First-principles data

When GaSiTe [R-3m] (calculated at 300 K) is calculated with r²SCAN+rVV10, the frequency below which heat is carried in 100 nm grains (50%) is 71 cm-1 and the frequency below which heat is carried in 100 nm grains (90%) is 193 cm-1. When SrMg2Sb2 [P-3m1] (calculated at 600 K) is calculated with r²SCAN+rVV10, the frequency below which heat is carried in 100 nm grains (50%) is 65 cm-1 and the frequency below which heat is carried in 100 nm grains (90%) is 99 cm-1. When Sr3Mg2Cu2P4 [P-3m1] (calculated at 300 K) is calculated with r²SCAN, the frequency below which heat is carried in 100 nm grains (50%) is 80 cm-1 and the frequency below which heat is carried in 100 nm grains (90%) is 199 cm-1. When SrGa2P2 [P63/mmc] (calculated at 600 K) is calculated with r²SCAN, the frequency below which heat is carried in 100 nm grains (50%) is 87 cm-1 and the frequency below which heat is carried in 100 nm grains (90%) is 147 cm-1. When Tl2Sc2TeS6 [C2/m] (calculated at 300 K) is calculated with r²SCAN+rVV10, the frequency below which heat is carried in 100 nm grains (50%) is 79 cm-1 and the frequency below which heat is carried in 100 nm grains (90%) is 273 cm-1. We ran r²SCAN+rVV10 on Pt2Te3 [R-3m] (calculated at 600 K) and found that its frequency below which heat is carried in 100 nm grains (50%) is 58 cm-1 and its frequency below which heat is carried in 100 nm grains (90%) is 94 cm-1. We ran r²SCAN on ZnMoN2 [P63mc] (at 300 K) and found that its frequency below which heat is carried in 100 nm grains (50%) is 165 cm-1 and its frequency below which heat is carried in 100 nm grains (90%) is 274 cm-1. We ran r²SCAN on ZrPO4 [Cm] (calculated at 600 K) and found that its frequency below which heat is carried in 100 nm grains (50%) is 78 cm-1 and its frequency below which heat is carried in 100 nm grains (90%) is 272 cm-1. We ran r²SCAN+U+rVV10 on CsVI3 [P63/mmc] (calculated at 300 K) and found that its frequency below which heat is carried in 100 nm grains (50%) is 33 cm-1 and its frequency below which heat is carried in 100 nm grains (90%) is 107 cm-1. We ran r²SCAN+rVV10 on In2SeS2 [I41md] (at 300 K) and found that its frequency below which heat is carried in 100 nm grains (50%) is 33 cm-1 and its frequency below which heat is carried in 100 nm grains (90%) is 143 cm-1. When magnesium oxide (MgO) [R-3m] (calculated at 600 K) is calculated with r²SCAN, the frequency below which heat is carried in 100 nm grains (50%) is 250 cm-1 and the frequency below which heat is carried in 100 nm grains (90%) is 422 cm-1. We ran r²SCAN on Ca2SiS4 [Pnma] (at 600 K) and found that its frequency below which heat is carried in 100 nm grains (50%) is 61 cm-1 and its frequency below which heat is carried in 100 nm grains (90%) is 166 cm-1. We ran r²SCAN+rVV10 on PdSe2O5 [C2/c] (calculated at 300 K) and found that its frequency below which heat is carried in 100 nm grains (50%) is 51 cm-1 and its frequency below which heat is carried in 100 nm grains (90%) is 221 cm-1. We ran r²SCAN on BaMgTe2O7 [Ama2] (calculated at 300 K) and found that its frequency below which heat is carried in 100 nm grains (50%) is 67 cm-1 and its frequency below which heat is carried in 100 nm grains (90%) is 292 cm-1. We ran r²SCAN on kyanite (Al2SiO5) [P-1] (calculated at 600 K) and found that its frequency below which heat is carried in 100 nm grains (50%) is 143 cm-1 and its frequency below which heat is carried in 100 nm grains (90%) is 340 cm-1. When aluminum sulfide (Al2S3) [Cc] (calculated at 600 K) is calculated with r²SCAN, the frequency below which heat is carried in 100 nm grains (50%) is 73 cm-1 and the frequency below which heat is carried in 100 nm grains (90%) is 177 cm-1. When Sr2SnSe3F2 [Pnma] (calculated at 300 K) is calculated with r²SCAN, the frequency below which heat is carried in 100 nm grains (50%) is 42 cm-1 and the frequency below which heat is carried in 100 nm grains (90%) is 213 cm-1. We ran r²SCAN on defect chalcopyrite zinc thiogallate (calculated at 600 K) and found that its frequency below which heat is carried in 100 nm grains (50%) is 61 cm-1 and its frequency below which heat is carried in 100 nm grains (90%) is 99 cm-1. When AgCd2GaTe4 [I-42m] (calculated at 300 K) is calculated with r²SCAN+rVV10, the frequency below which heat is carried in 100 nm grains (50%) is 29 cm-1 and the frequency below which heat is carried in 100 nm grains (90%) is 78 cm-1. When ScInS3 [Cmc21] (calculated at 600 K) is calculated with r²SCAN+rVV10, the frequency below which heat is carried in 100 nm grains (50%) is 59 cm-1 and the frequency below which heat is carried in 100 nm grains (90%) is 130 cm-1. We ran r²SCAN on copper thiophosphate (Cu3PS4) [I-42m] (calculated at 300 K) and found that its frequency below which heat is carried in 100 nm grains (50%) is 51 cm-1 and its frequency below which heat is carried in 100 nm grains (90%) is 90 cm-1. We ran r²SCAN+rVV10 on K2SrCeSe4 [P2/m] (calculated at 300 K) and found that its frequency below which heat is carried in 100 nm grains (50%) is 63 cm-1 and its frequency below which heat is carried in 100 nm grains (90%) is 130 cm-1. We ran r²SCAN on lithium orthotantalate (Li3TaO4) [P2/c] (calculated at 300 K) and found that its frequency below which heat is carried in 100 nm grains (50%) is 68 cm-1 and its frequency below which heat is carried in 100 nm grains (90%) is 404 cm-1. We ran r²SCAN on Ca2InVO6 [P21/c] (calculated at 300 K) and found that its frequency below which heat is carried in 100 nm grains (50%) is 85 cm-1 and its frequency below which heat is carried in 100 nm grains (90%) is 250 cm-1.